Crystal; Space group; Theory; Result
Nb4Ru4Ir; I4/mmm, no. 139; DFT (r2SCAN); "states at the Fermi level per eV per atom of its element (Nb 4d) 0.38; states at the Fermi level per eV per atom of its element (Ru 4d) 0.66; states at the Fermi level per eV per atom of its element (Ir 5d) 0.54"
Fr2Np2O7; C2/m, no. 12; r²SCAN+U; "nearest neighbours (Np–O) 1.82 Å; nearest neighbours (Fr–O) 3.01 Å"
Sr2NiF8; C2/m, no. 12; r²SCAN+U; "field gradient Vzz (Sr) 9.95 ×10²¹ V/m²; field gradient's asymmetry (Sr) 0.21; quadrupole coupling size (Sr) 73.4 MHz; highest NQR line (Sr) 12.2 MHz; field gradient Vzz (Ni) -5.61 ×10²¹ V/m²; field gradient's asymmetry (Ni) 0.07"
GdNi2As2; I4/mmm, no. 139; DFT (r2SCAN); "width of hyperbolic range 0.00 eV; mean interband ε2 from 800 to 2500 nm 34"